ZnIr2Zr(110) surface (Cmcm, no. 63) by r²SCAN => work function 4.78 eV
Zr10CsO4N8 (P2/m, no. 10) by r²SCAN => cell volume per atom 14.0 Å³ per atom
Zr5Sc2O13 (R3, no. 146) by r²SCAN => shear modulus μ 100 GPa, Young's modulus of elasticity 259 GPa
TaPd7Zn7RbF48 (R3, no. 146) by r²SCAN0 => density ρ 4.89 g/cm^3, energy above the lowest-energy combination of other phases 45 meV atom⁻¹
Y2NiCu3 (P21/m) by GGA-PBEsol => ΔE_f -0.29 eV atom⁻¹
Nb8Cu2O21(010) surface (C2/m, no. 12) by r²SCAN (remark: may be polar) => γ_surf 0.81 J m-2
TiAs2 (I4/mcm, no. 140) by r²SCAN => compression modulus 114 GPa
Ru3Ge4As3 (Im-3m, no. 229) by r²SCAN+rVV10 => cell volume per atom 16.1 Å³ per atom
AlCsS3 (P21/c, no. 14) by r²SCAN+rVV10 => net magnetic moment μ 0.00 μB per atom
cubic perovskite MgCsF3(210) surface by r²SCAN+rVV10 => γ_surf 0.58 J m-2
Rb2Ga2O(BO3)2 (P21/c) by r²SCAN => calculated min. direct gap 4.44 eV
Hf2N2Po (Immm, no. 71) by HSE => calculated min. direct gap 1.05 eV, calculated electronic band gap E_g with SOC included 0.75 eV, density ρ 9.98 g/cm^3, energy above the lowest-energy combination of other phases 32 meV atom⁻¹